Computed values

Task: estimate the DD-PBE0 on HSE06 geometries result for the Si_i–B_Si complex in Si-I (charge 0, spin 1/2, about Cs symmetry, nucleus: Si with 1 B at 2.02 Å and 3 Si at 2.35 to 2.38 Å, 2.02 Å from the atom with the most spin) (remark: this charge is never the stable one; the isotropic part lacks core polarization).
Answer: isotropic ²⁹Si hyperfine parameter A_iso -23.4 MHz and ²⁹Si anisotropic HFCC A_aniso (A∥ = A_iso + 2A_aniso) -0.71 MHz

Q: What does PBEsol on HSE06 geometries give for Ni on Si's site in 4H-SiC in P63mc (4H polytype, charge -1, spin 3/2, on the hexagonal site of Si, about C3v symmetry, nucleus: Si with 4 C at 1.88 to 1.89 Å, 6.17 Å from the atom with the most spin, mean of 3 alike) (remark: the isotropic part lacks core polarization)?
A: The isotropic ²⁹Si hyperfine parameter A_iso is -1.79 MHz and the ²⁹Si anisotropic HFCC A_aniso (A∥ = A_iso + 2A_aniso) is -0.16 MHz.

Q: What does r²SCAN on HSE06 geometries give for the C_N–B_Si complex in beta-Si3N4 (charge +1, spin 1/2, on the N site with 3 Si at a mean 1.73 Å, about C1 symmetry, nucleus: Si with 3 N at 1.72 to 1.73 Å and 1 C at 1.88 Å, 1.88 Å from the atom with the most spin) (remark: the isotropic part lacks core polarization)?
A: The isotropic ²⁹Si hyperfine parameter A_iso is 38.0 MHz and the ²⁹Si anisotropic HFCC A_aniso (A∥ = A_iso + 2A_aniso) is -2.37 MHz.